Computed values

formula; space group; case; theory; result
A-site-ordered spinel CuGaCr₄S₈; -; under uniaxial strain of +2% in the [111] direction, other dimensions fixed; MACE-MPA-0 (machine-learned potential); "strain-induced change in total energy 3.117 meV atom⁻¹; uniaxial stress σ (positive in tension) 2.784 GPa"
ordered In₀.₇₅Ga₀.₂₅As₀.₂₅Sb₀.₇₅; Cm, No. 8; -0.75% axial strain in the [100] direction; GGA-PBEsol; "strain-induced change in total energy 0.434 meV atom⁻¹; uniaxial stress σ (positive in tension) -0.568 GPa"
HfWO₅; Pm, No. 6; +1.5% biaxial strain parallel to (100); GGA-PBEsol; "strain-induced change in total energy 3.856 meV atom⁻¹; average in-plane normal stress (+ tensile, − compressive) 3.151 GPa"
CuIn₅S₄Se₄; Cmm2, No. 35; -1.5% axial strain in the [010] direction; PET-OMat-S+D3(BJ) (machine-learned potential); "strain-induced change in total energy 0.826 meV atom⁻¹; uniaxial stress σ (positive in tension) -0.705 GPa"
2H-tungsten diselenide; -; -2% biaxial strain parallel to (0001); r²SCAN+rVV10; "strain-induced change in total energy 13.50 meV atom⁻¹; average in-plane normal stress (+ tensile, − compressive) -5.288 GPa"
L12 TiZn3; Pm-3m; -1% uniaxial strain along [110]; SevenNet-l3i5 (machine-learned potential); "strain-induced change in total energy 0.499 meV atom⁻¹; uniaxial stress σ (positive in tension) -1.071 GPa"
zinc metastannate; C2/m, No. 12; under uniaxial strain of +2% in the [010] direction, other dimensions fixed; rigid-ion Morse (force field); "strain-induced change in total energy 4.362 meV atom⁻¹; uniaxial stress σ (positive in tension) 5.650 GPa"
L12 Fe₃Ga; -; -1.5% axial strain in the [001] direction; PET-OMat-S (machine-learned potential); "strain-induced change in total energy 0.381 meV atom⁻¹; uniaxial stress σ (positive in tension) -0.691 GPa"
Zr₃S₄; Cmmm, No. 65; +3% biaxial strain parallel to (100); PET-OMat-S (machine-learned potential); "strain-induced change in total energy 17.88 meV atom⁻¹; average in-plane normal stress (+ tensile, − compressive) 4.614 GPa"
Ba₂Mn₂Sb₂O; P6₃/mmc, No. 194; -0.5% axial strain in the [0001] direction; PET-OMat-S (machine-learned potential); "strain-induced change in total energy 0.111 meV atom⁻¹; uniaxial stress σ (positive in tension) -0.242 GPa"
ordered Sn₀.₅Ge₀.₅Se₀.₂₅Te₀.₇₅; Cm, No. 8; -0.8% axial strain in the [001] direction; GGA-PBE; "strain-induced change in total energy 0.192 meV atom⁻¹; uniaxial stress σ (positive in tension) -0.256 GPa"
ordered In₀.₅Al₁.₅O₃; R3, No. 146; +1.5% biaxial strain parallel to (101̄0); GGA-PBEsol; "strain-induced change in total energy 4.941 meV atom⁻¹; average in-plane normal stress (+ tensile, − compressive) 5.701 GPa"
TiSnS₄; Imma, No. 74; +3.6% [010]/[001] shear strain; AM05; "strain-induced change in total energy 2.748 meV atom⁻¹; τ_shear 1.124 GPa"
In₅GaAs₆; Pm, No. 6; biaxially strained by +1.5% in the (010) plane, cell otherwise fixed; GGA-PBE; "strain-induced change in total energy 4.136 meV atom⁻¹; average in-plane normal stress (+ tensile, − compressive) 1.724 GPa"
RbFeF4; P4/mmm; +3% biaxial strain in the (001) plane, other dimensions held; GGA-PBEsol; "strain-induced change in total energy 12.83 meV atom⁻¹; average in-plane normal stress (+ tensile, − compressive) 3.888 GPa"
Ga₇P₄Sb₃; Cm, No. 8; -1.5% biaxial strain parallel to (001); GGA-PBE; "strain-induced change in total energy 4.358 meV atom⁻¹; average in-plane normal stress (+ tensile, − compressive) -1.860 GPa"
K₄CuAgP₂; C2/m, No. 12; +1.5% biaxial strain parallel to (100); SevenNet-l3i5 (machine-learned potential); "strain-induced change in total energy 1.234 meV atom⁻¹; average in-plane normal stress (+ tensile, − compressive) 0.453 GPa"
ordered Si₀.₅Ge₀.₂₅Sn₀.₂₅; P4̄m2, No. 115; -1% biaxial strain parallel to (110); r²SCAN; "strain-induced change in total energy 2.173 meV atom⁻¹; average in-plane normal stress (+ tensile, − compressive) -1.399 GPa"
ordered Sn₀.₄Si₀.₆C; R3m, No. 160; biaxially strained by +3% in the (101̄0) plane, cell otherwise fixed; MACE-MPA-0 (machine-learned potential); "strain-induced change in total energy 28.37 meV atom⁻¹; average in-plane normal stress (+ tensile, − compressive) 11.02 GPa"
Li₅SbO₅; C2/m, No. 12; -1.5% axial strain in the [001] direction; PET-OMat-S (machine-learned potential); "strain-induced change in total energy 1.388 meV atom⁻¹; uniaxial stress σ (positive in tension) -2.971 GPa"
Sr₂HfRuO₆; I4/m, No. 87; +1.6% axial strain in the [100] direction; SevenNet-l3i5 (machine-learned potential); "strain-induced change in total energy 1.722 meV atom⁻¹; uniaxial stress σ (positive in tension) 2.630 GPa"
ordered Sc₀.₆In₀.₄N; R3̄m, No. 166; +1% axial strain in the [0001] direction; PET-OMAD-S+D3(BJ) (machine-learned potential); "strain-induced change in total energy 1.168 meV atom⁻¹; uniaxial stress σ (positive in tension) 3.317 GPa"
Fe4GeSi3; R3; -1% biaxial strain in the (0001) plane; GGA-PBEsol; "strain-induced change in total energy 3.478 meV atom⁻¹; average in-plane normal stress (+ tensile, − compressive) -4.827 GPa"
WPCl; -; sheet, +2% biaxial strain in its plane; GGA-PBEsol; "strain-induced change in total energy 8.911 meV atom⁻¹; average in-plane stress (tensile positive) 2.588 N/m"